Calculated properties

r2SCAN predicts that Ba₄Ga₆Al₈SiGe (I-42m) has a Ba₂Ga₃Al₄Ge–Ba₂Ga₃Al₄Si mixing energy (P-4m2 endmembers as reference) of -0.426 meV atom⁻¹.